Formula & Space group & Method & Total magnetic moment per atom [μB/atom] \\
\hline
ZnSO4 & F-43m & DFT (r2SCAN) & 0.00 \\